LAK on r2SCAN geometries predicts that a Ga atom (neighbours O at 1.83, 1.83 and 1.88 Å; nearest metal Zn at 2.83 Å; 1.61 Å from the defect) with the most spin in its sphere at an O vacancy (charge +1; the missing O was bonded to 1 In, 1 Ga and 2 Zn; nearest metals Ga at 1.6 Å, Zn at 2.1 Å, In at 2.3 Å, Zn at 2.7 Å and Ga at 3.4 Å) in amorphous InGaZnO$_{4}$ cooled from the melt at 270 K/ps (remark: a learned potential made the glass; the structure isn't a minimum in HSE06; this form is never the stable one in HSE06) has an integrated s spin density within the atom's PAW sphere of 0.090 electrons, a p-projected spin density integrated over the atomic PAW sphere of 0.103 electrons and a l = 2 spin population in the atom's PAW augmentation sphere of 0.004 electrons.

LAK on r2SCAN geometries predicts that a Ga atom (neighbours O at 1.88, 1.90 and 1.92 Å; H at 1.71 Å; nearest metal Ga at 3.10 Å; 1.71 Å from the defect) at an O vacancy holding one H (charge 0; as H on metal; the missing O was bonded to 3 Ga; nearest metals Ga at 1.8 Å, Ga at 1.8 Å, Ga at 1.9 Å, Ga at 3.1 Å and Ga at 3.7 Å) in Ga$_{2}$O$_{3}$ (amorphous) (remark: a learned potential made the glass; this form is never the stable one in HSE06) has an integrated s spin density within the atom's PAW sphere of 0.011 electrons, a p-projected spin density integrated over the atomic PAW sphere of 0.019 electrons and a l = 2 spin population in the atom's PAW augmentation sphere of 0.010 electrons.